When NbSi2 [P6222] (C40 structure, in shear on (0001) along [01-10], other stresses relaxed) is calculated with r²SCAN, the d(Si–Si) (most elongated Si–Si bond, shear strain γ = 22.8%) is 2.896 angstrom and the d(Si–Si) (most elongated Si–Si bond, shear strain γ = 24.5%) is 2.970 angstrom.

We ran optB88-vdW//rev-vdW-DF2 on the surface reaction Ni(tmeda)Cl₂(a) + AlI₃(a) → Ni(tmeda)Cl(a) + AlClI₃(a) on a slab of Al-terminated NiAl(100) (tmeda: tetramethylethylenediamine) (remark: this method puts whole depositions too far uphill; an adsorbate has partly split) and found that its reaction energy relative to isolated adsorbed species, without coadsorbate interactions is -0.37 eV.

We ran ωB97M-V/SMD//B3LYP-D4 on the first intermediate in the aqueous cleavage of the Si-B bond of SiF3-BH3⁻ (a cluster model of boron-doped silicon) by HF2⁻ (3 further explicit waters, etchant at 1 mol/L, associative path; at this point: adduct) (remark: continuum solvation is poor at so high a charge) and found that its Si-B Wiberg bond order (bond to the leaving group) is 0.95, its charge of the central Si in Knizia's intrinsic atomic orbital scheme is 1.72 e and its IAO charge on the leaving B is -0.86 e.

We ran r2SCAN+rVV10 on the reaction O-SiH2(NHtBu)* + iPrOH → O-SiH2(OiPr)* + tBuNH2 (co-reactant's ligand exchange; following O-H* + SiH2(NHtBu)2 → O-SiH2(NHtBu)* + tBuNH2; the grafted Si is bonded to one O of the surface) on α-cristobalite SiO₂(101) with a single-silanol density of 4.9 nm⁻² (1.63 nm² cell) (remark: this method missed its lab check on barriers; a higher saddle may lie on the way; the by-product is still bonded) and found that its backward activation energy from the adsorbed product complex is 0.16 eV.